DFT results

optB88-vdW//rev-vdW-DF2 predicts that the surface step Rh(CH2CHCH2)(CO)2(ads) → Rh(CH2CHCH2)(CO)(ads) + CO(ads) on Al/Rh-terminated RhAl(110) with a preadsorbed C2H5 coverage of 4.0 nm⁻² (lateral cell area: 1.01 nm²) (remark: the same calculation in rev-vdW-DF2 missed its lab check on clean surfaces' barriers) has an apparent activation energy relative to the gas-phase reactant of -2.14 eV and an ETS(covered) − ETS(clean), both relative to the gas phase of 0.49 eV.
r2SCAN+rVV10//rev-vdW-DF2 gives SiH2Cl2(ads) → SiH2Cl(ads) + Cl(ads) on TaSi2(10-12) (Si termination, Ta precoverage 17.7 nm⁻²) (lateral cell area: 1.53 nm²) (remark: the same calculation in rev-vdW-DF2 missed its lab check on clean surfaces' barriers; the layer has a lower arrangement that the search missed; the surface itself rearranges; further bonds break past the saddle) an apparent activation energy relative to the gas-phase reactant of -3.87 eV.